| Formula | Symmetry | System | Theory | Result |
|---|---|---|---|---|
| zirconium tantalum tungsten carbide (ZrTaWC3) | P3m1, no. 156 | - | DFT-LDA | DOS near EF (about ±0.4 eV) 0.332 states/eV per atom |
| rhenium tungsten molybdenum sulfide (ReWMo2S8) | P-6m2, no. 187 | - | DFT (r2SCAN) | DOS near EF (about ±0.4 eV) 0.238 states/eV per atom |
| Hf4ZrW3C8 | Cm | +2.4% biaxial strain in the (001) plane, other dimensions held | DFT (PBE) | DOS near EF (about ±0.4 eV) 0.269 states/eV per atom |
| Mn-Co-Ni compound MnCoNi2 | Pmmm, no. 47 | -1.6% [100] uniaxial strain | DFT (PBEsol) | DOS near EF (about ±0.4 eV) 1.284 states/eV per atom; highest spin magnetic moment among all atomic sites 2.798 μB; total energy per atom referenced to zero strain 2.615 meV/atom; axial stress under uniaxial loading (tensile positive) -4.890 GPa |